## C12A7 electride (Ca6Al7O16)
DFT-r2SCAN results
square root of the per-axis mean-square displacement (MSD) of Ca at 298 K: 0.083 Å
square root of the per-axis mean-square displacement (MSD) of Al at 298 K: 0.067 Å
square root of the per-axis mean-square displacement (MSD) of O at 298 K: 0.086 Å

## Cs2S (space group Pnma)
r²SCAN+rVV10 results
square root of the per-axis mean-square displacement (MSD) of Cs at 298 K: 0.178 Å
square root of the per-axis mean-square displacement (MSD) of S at 298 K: 0.170 Å

## Ruddlesden-Popper Al2La2SrO7
DFT-r2SCAN results
square root of the per-axis mean-square displacement (MSD) of Sr at 298 K: 0.073 Å
square root of the per-axis mean-square displacement (MSD) of La at 298 K: 0.061 Å
square root of the per-axis mean-square displacement (MSD) of Al at 298 K: 0.063 Å
square root of the per-axis mean-square displacement (MSD) of O at 298 K: 0.077 Å

## ZnMg2BN3 (space group P63/mmc)
DFT-r2SCAN results
square root of the per-axis mean-square displacement (MSD) of Mg at 298 K: 0.081 Å
square root of the per-axis mean-square displacement (MSD) of Zn at 298 K: 0.083 Å
square root of the per-axis mean-square displacement (MSD) of B at 298 K: 0.082 Å
square root of the per-axis mean-square displacement (MSD) of N at 298 K: 0.082 Å

## Cu16Mg6Si7 (space group Fm-3m)
DFT-r2SCAN results
square root of the per-axis mean-square displacement (MSD) of Mg at 298 K: 0.098 Å
square root of the per-axis mean-square displacement (MSD) of Cu at 298 K: 0.086 Å
square root of the per-axis mean-square displacement (MSD) of Si at 298 K: 0.078 Å

## ScAgSrSe2S (space group Cmcm)
DFT-r2SCAN results
square root of the per-axis mean-square displacement (MSD) of Ag at 298 K: 0.122 Å
square root of the per-axis mean-square displacement (MSD) of Sr at 298 K: 0.113 Å
square root of the per-axis mean-square displacement (MSD) of Sc at 298 K: 0.112 Å
square root of the per-axis mean-square displacement (MSD) of Se at 298 K: 0.100 Å
square root of the per-axis mean-square displacement (MSD) of S at 298 K: 0.105 Å

## Bi2Ta3S6 (space group P63/mcm)
DFT-r2SCAN results
square root of the per-axis mean-square displacement (MSD) of Bi at 298 K: 0.112 Å
square root of the per-axis mean-square displacement (MSD) of Ta at 298 K: 0.068 Å
square root of the per-axis mean-square displacement (MSD) of S at 298 K: 0.076 Å

## In3YS6 (space group P21/m)
DFT-r2SCAN results
square root of the per-axis mean-square displacement (MSD) of Y at 298 K: 0.089 Å
square root of the per-axis mean-square displacement (MSD) of In at 298 K: 0.106 Å
square root of the per-axis mean-square displacement (MSD) of S at 298 K: 0.096 Å

## 1T-SnSeS
r²SCAN+rVV10 results
square root of the per-axis mean-square displacement (MSD) of Sn at 298 K: 0.111 Å
square root of the per-axis mean-square displacement (MSD) of Se at 298 K: 0.110 Å
square root of the per-axis mean-square displacement (MSD) of S at 298 K: 0.111 Å

## YMgAg (space group P-62m)
DFT-r2SCAN results
square root of the per-axis mean-square displacement (MSD) of Y at 298 K: 0.107 Å
square root of the per-axis mean-square displacement (MSD) of Mg at 298 K: 0.110 Å
square root of the per-axis mean-square displacement (MSD) of Ag at 298 K: 0.110 Å

## WTa (space group Fd-3m)
DFT-r2SCAN results
square root of the per-axis mean-square displacement (MSD) of Ta at 298 K: 0.054 Å
square root of the per-axis mean-square displacement (MSD) of W at 298 K: 0.054 Å

## La2BaSe4 (space group I-42d)
r²SCAN+rVV10 results
square root of the per-axis mean-square displacement (MSD) of Ba at 298 K: 0.091 Å
square root of the per-axis mean-square displacement (MSD) of La at 298 K: 0.092 Å
square root of the per-axis mean-square displacement (MSD) of Se at 298 K: 0.095 Å

## ZrPdKF7 (space group Pnna)
DFT-r2SCAN results
square root of the per-axis mean-square displacement (MSD) of K at 298 K: 0.151 Å
square root of the per-axis mean-square displacement (MSD) of Pd at 298 K: 0.094 Å
square root of the per-axis mean-square displacement (MSD) of Zr at 298 K: 0.089 Å
square root of the per-axis mean-square displacement (MSD) of F at 298 K: 0.139 Å

## GaMgAgSe3 (space group Cm)
r²SCAN+rVV10 results
square root of the per-axis mean-square displacement (MSD) of Ag at 298 K: 0.189 Å
square root of the per-axis mean-square displacement (MSD) of Mg at 298 K: 0.137 Å
square root of the per-axis mean-square displacement (MSD) of Ga at 298 K: 0.120 Å
square root of the per-axis mean-square displacement (MSD) of Se at 298 K: 0.129 Å

## NbSiO4 (space group I41/amd)
DFT-r2SCAN results
square root of the per-axis mean-square displacement (MSD) of Nb at 298 K: 0.050 Å
square root of the per-axis mean-square displacement (MSD) of Si at 298 K: 0.056 Å
square root of the per-axis mean-square displacement (MSD) of O at 298 K: 0.077 Å

## ordered Hf0.75Zr0.25O2 (space group P-1)
DFT-r2SCAN results
square root of the per-axis mean-square displacement (MSD) of Hf at 298 K: 0.052 Å
square root of the per-axis mean-square displacement (MSD) of Zr at 298 K: 0.053 Å
square root of the per-axis mean-square displacement (MSD) of O at 298 K: 0.071 Å

## Ba2Ta2TeO10 (space group Pbca)
DFT-r2SCAN results
square root of the per-axis mean-square displacement (MSD) of Ba at 298 K: 0.094 Å
square root of the per-axis mean-square displacement (MSD) of Ta at 298 K: 0.065 Å
square root of the per-axis mean-square displacement (MSD) of Te at 298 K: 0.063 Å
square root of the per-axis mean-square displacement (MSD) of O at 298 K: 0.090 Å

## Ga2CoGd (space group Cmmm)
DFT-r2SCAN results
square root of the per-axis mean-square displacement (MSD) of Gd at 298 K: 0.089 Å
square root of the per-axis mean-square displacement (MSD) of Co at 298 K: 0.083 Å
square root of the per-axis mean-square displacement (MSD) of Ga at 298 K: 0.087 Å

## MoHfSr2O6 (space group P21/c)
r²SCAN+U results
square root of the per-axis mean-square displacement (MSD) of Sr at 298 K: 0.085 Å
square root of the per-axis mean-square displacement (MSD) of Hf at 298 K: 0.055 Å
square root of the per-axis mean-square displacement (MSD) of Mo at 298 K: 0.052 Å
square root of the per-axis mean-square displacement (MSD) of O at 298 K: 0.087 Å

## CeCr(BO3)2 (space group R-3)
r²SCAN+U results
square root of the per-axis mean-square displacement (MSD) of Ce at 298 K: 0.082 Å
square root of the per-axis mean-square displacement (MSD) of Cr at 298 K: 0.063 Å
square root of the per-axis mean-square displacement (MSD) of B at 298 K: 0.074 Å
square root of the per-axis mean-square displacement (MSD) of O at 298 K: 0.088 Å

## Hf3B4 (space group Immm)
DFT-r2SCAN results
square root of the per-axis mean-square displacement (MSD) of Hf at 298 K: 0.046 Å
square root of the per-axis mean-square displacement (MSD) of B at 298 K: 0.062 Å

## Ca3BO3As (space group P63/mmc)
DFT-r2SCAN results
square root of the per-axis mean-square displacement (MSD) of Ca at 298 K: 0.089 Å
square root of the per-axis mean-square displacement (MSD) of B at 298 K: 0.075 Å
square root of the per-axis mean-square displacement (MSD) of As at 298 K: 0.091 Å
square root of the per-axis mean-square displacement (MSD) of O at 298 K: 0.093 Å

## V3Ta2Si (space group P63/mmc)
DFT-r2SCAN results
square root of the per-axis mean-square displacement (MSD) of Ta at 298 K: 0.063 Å
square root of the per-axis mean-square displacement (MSD) of V at 298 K: 0.068 Å
square root of the per-axis mean-square displacement (MSD) of Si at 298 K: 0.072 Å

## Cu3LaO4 (space group Pm-3n)
DFT-r2SCAN results
square root of the per-axis mean-square displacement (MSD) of La at 298 K: 0.068 Å
square root of the per-axis mean-square displacement (MSD) of Cu at 298 K: 0.081 Å
square root of the per-axis mean-square displacement (MSD) of O at 298 K: 0.089 Å